Simulation summary

monoclinic Cu1 In1 S4 Sn2 (P2₁) / r²SCAN+rVV10 / magnetic moment: 0.00 μB per atom
tetragonal Ir1 O6 Rb1 Ta1 (P4₁22) / r2SCAN meta-GGA / magnetic moment: 0.00 μB per atom
orthorhombic Cs1 Hg1 Sb1 (Cmcm) / r²SCAN+rVV10 / magnetic moment: 0.00 μB per atom
MgGeN2 (I-42d) / r2SCAN meta-GGA / magnetic moment: 0.00 μB per atom
monoclinic Se2 Te1 (C2) / r²SCAN+rVV10 / magnetic moment: 0.00 μB per atom
RbAgCdTe2 (Pnma) / HSE06+D3 / magnetic moment: 0.00 μB per atom
tetragonal Al1 Fe1 N2 (P4̄m2) / r2SCAN meta-GGA / magnetic moment: 0.00 μB per atom
tetragonal Cl3 Er1 (P4₂/mnm) / r²SCAN+rVV10 (remark: 4f moments left out) / magnetic moment: 0.00 μB per atom
monoclinic B4 N4 Tl1 (P2/m) / r²SCAN+rVV10 / magnetic moment: 0.00 μB per atom
tetragonal Ga8 Ge15 Sr4 (I4̄2m) / r²SCAN+rVV10 / magnetic moment: 0.00 μB per atom
LuCu2ScO4 (P-3m1) / r²SCAN+U / magnetic moment: 0.00 μB per atom
orthorhombic F4 Fe1 Mg1 (Cmmm) / r²SCAN+U (remark: the magnetic order is undecided) / magnetic moment: 0.00 μB per atom
hexagonal Ge1 Sr1 Zn4 (P6̄m2) / r2SCAN meta-GGA / magnetic moment: 0.00 μB per atom
orthorhombic S2 Si1 (Fdd2) / r2SCAN meta-GGA / magnetic moment: 0.00 μB per atom
SrGaSn (P3m1) / DFT-LDA / magnetic moment: 0.00 μB per atom
cubic Ba4 Ga12 Ge4 P6 Zn1 (I4̄3m) / r2SCAN meta-GGA / magnetic moment: 0.00 μB per atom
tetragonal Al2 Os1 Re2 (I4/mmm) / r2SCAN meta-GGA / magnetic moment: 0.00 μB per atom
monoclinic Al2 Ga1 Sb3 (Cc) / r²SCAN+rVV10 / magnetic moment: 0.00 μB per atom
tetragonal Cu3 K1 O2 (I4₁/acd) / r²SCAN+U / magnetic moment: 0.00 μB per atom
rhombohedral Sb4 Te10 W3 Zr3 (R3m) / r²SCAN+rVV10 / magnetic moment: 0.00 μB per atom
α-LaS₂ / r²SCAN+rVV10 / magnetic moment: 0.00 μB per atom
NaBa8Sb7O24 (I-4m2) / r²SCAN+rVV10 / magnetic moment: 0.00 μB per atom
hexagonal Co5 Ge3 (P6̄2m) / r2SCAN meta-GGA / magnetic moment: 0.33 μB per atom
orthorhombic In1 O4 W1 (Pnma) / r2SCAN meta-GGA / magnetic moment: 0.00 μB per atom